First-principles data

Task: estimate the r2SCAN+rVV10 with HSE06 band edges result for interstitial B in BaB2Se4 [Cccm] (remark: further charges may be stable).
Answer: zero-phonon line (ZPL) for electron capture at q = 0 1.35 eV, relaxation energy for electron capture in charge state 0 0.29 eV, mean phonon energy Eph for capture of an electron by the 0 charge state 80 meV, emission peak energy for radiative electron capture in charge state 0 1.06 eV and free-to-bound emission linewidth at 300 K (electron capture in charge state 0) 0.37 eV

Task: estimate the r²SCAN result for La3Rh2 [R-3, no. 148].
Answer: N(EF) 0.65 per eV per atom and bare Sommerfeld coefficient 7.65 mJ/(mol K²)

Q: What does r²SCAN give for recoil-free γ-ray resonance absorption by iridium-193 in CrIrO4 [Cmmm, no. 65]?
A: The QS(Ir) is -2.98 mm/s, the EFG Vzz (Ir) is -19.3 ×10²¹ V/m² and the Ir quadrupolar asymmetry parameter ηQ is 0.05.

Q: What does r2SCAN+rVV10 give for Fm-3m TiN(100) on I41md NbP(001) (remark: the work of separation and contact potential missed their lab checks)?
A: The ideal work of separation is 1.12 J m⁻² and the contact potential difference is -1.73 eV.

Task: estimate the r²SCAN result for Li6AgU2N6 [P-31c, no. 163].
Answer: number of 4d electrons per silver atom in filled states 9.8, occupied Ag 4d band center relative to the valence band maximum -4.16 eV, number of 6d electrons per uranium atom in filled states 2.0, occupied U 6d band center relative to the valence band maximum -3.94 eV, number of 5f electrons per uranium atom in filled states 2.6 and occupied U 5f band center relative to the valence band maximum -2.01 eV

Task: estimate the r²SCAN result for Ge3Sb4O12 [I-43d, no. 220] (T/K = 600).
Answer: phonon frequency below which 90% of the heat is carried 102 cm⁻¹

Task: estimate the r2SCAN+rVV10 result for SnP2Se6 [R3].
Answer: root-mean-square displacement of Sn along one axis at 298 K 0.113 Å, root-mean-square displacement of P along one axis at 298 K 0.104 Å and root-mean-square displacement of Se along one axis at 298 K 0.124 Å

In the lab, NaI (Fm-3m) shows a bulk modulus of 15 GPa (cubic, polycrystal, 293 K).
Q: What does SCAN give for NaI [Fm-3m, no. 225]?
A: The compression modulus is 18 GPa.

Task: estimate the r²SCAN result for Sr7Sn(BO3)6 [R-3, no. 148].
Answer: Fröhlich coupling constant α for holes 15.5

Task: estimate the r²SCAN result for NbO(PO4) [Pna21] (at 300 K).
Answer: four-phonon scattering as a percentage of all scattering of heat-carrying phonons 19

Q: What does HSE06 with a spin-orbit shift give for the Sb2Te3/BiBrTe vdW heterojunction?
A: The calculated Eg(BiBrTe) is 1.226 eV and the calculated Eg(Sb2Te3) is 0.718 eV.

Q: What does r2SCAN with HSE06 band edges give for interstitial nitrogen in wurtzite-derived Mg2SbN3 (in equilibrium with the host's decomposition products) (remark: further charges may be stable)?
A: The formation energy at the VBM for charge state +3 is 0.86 eV and the formation energy at the VBM for charge state +2 is 1.52 eV.